Calculated properties

| Compound | Symmetry | System | Method | Remark | Result |
|---|---|---|---|---|---|
| Mg3HfAu4(110) | P4/mmm | 11.4 Å film | MS-PBEl | - | E_vac − E_F 4.0 eV |
| BeZn2SeTe2 | P3m1 | - | BEEF-vdW | - | computed E_g^dir 0.903 eV |
| Al2BP2As | I-4m2 | (100) surface, 3.6 Å film | HSEsol | - | EA 3.3 eV |
| MnBiS2Br | C2/m | - | r2SCAN0 | not the ground state | computed widest DOS gap near the Fermi level E_F 3.180 eV; computed energy gap between occupied and unoccupied states 3.180 eV; largest atomic spin magnetic moment 4.662 Bohr magnetons |
| Hf4Ta2Al3C3 | C2/c | neutral Al vacancy (site 1 of 2), 24-atom cell | r2SCAN | - | electronic DOS in a window of about ±0.4 eV centered on the Fermi energy 0.437 states/eV per atom |
| YNb2O6(010) | C2/m | 3.8 Å film | r2SCAN | - | E_surf 0.8 J m⁻² |
| VMo | - | (001) film, about 12 Å thick ({100} on the underlying cubic axes) | SOGGA | - | E_vac − E_F 4.1 eV |
| RhAuGa3(110) | C2/m | 4.4 Å film | HSE06 | - | E_vac − E_F 4.6 eV |
| Zr2Zn3(100) | Fdd2 | 4.6 Å film | HSE06 | - | computed band gap E_g 0.0 eV |
| Hf2Zr4Si3 | Amm2 | - | HSE06 | - | ΔH_f -0.8 eV per atom |
| Ga6P4AsSb | P3m1 | neutral As-on-P antisite (site 3 of 4), 36-atom cell | r2SCAN | - | average outward breathing displacement of the defect's nearest neighbours 0.061 Å; maximum host-atom displacement 0.061 Å |
| CsNa2SbSe4 | I-42m | neutral Sb-on-Na antisite, 32-atom cell | PBEsol | - | computed energy gap between occupied and unoccupied states 0.255 eV |
| HfBi2 | P4/nmm | - | HSE06 | - | volume 27 Å^3/atom |
| Mg2PdIn | P4/mmm | - | PET-OMAD-S (machine-learned potential) | - | bulk modulus B 76 GPa |
| YIrGe | Pnma | - | r2SCAN | - | electronic DOS in a window of about ±0.4 eV centered on the Fermi energy 0.369 states/eV per atom |
| RbUO3 | Pm-3m | Cs substituting for Rb, 1 in 8 | HSE06 | doubtful | computed widest DOS gap near the Fermi level E_F 3.400 eV |
| CaLaSi2 | - | (001)-oriented film, about 13 Å thick (on the ordered crystal's own axes), with Ga for the outermost Si | OFR2 | - | computed band gap E_g 0.0 eV |
| Ta3Mo5(100) | I4/mmm | 9.0 Å film | HSE06 | - | E_vac − E_F 4.6 eV |
| Ba3Ge4(010) | Immm | 5.0 Å film | r2SCAN | - | average nearest-neighbor distance 2.876 Å; geometric slab thickness excluding atomic radii 4.502 Å; minimum nearest-neighbour distance 2.638 Å |
| HfPtNiZn | I-4m2 | - | HSE12 | - | electronic DOS in a window of about ±0.4 eV centered on the Fermi energy 0.261 states/eV per atom |
| Y3NiGa3Sn2 | P-62m | - | PBEsol | - | ΔH_f -0.7 eV per atom |
| W3B2 | P4/mbm | substitutional C on the B site, 1 in 12 | r2SCAN+SOC | doubtful: it includes the strain energy of another functional's geometry | energy of substitution 2.4 eV |
| Ni2Ge3O8(110) | C2/m | 9.8 Å film | vdW-DF2 | - | VBM depth below vacuum 6.4 eV |
| cubic double perovskite Sr2AlTaO6 | - | substitutional Rh on the Ta site, 1 in 4 | MACE-MPA-0 (machine-learned potential) | - | energy of substitution 9.4 eV |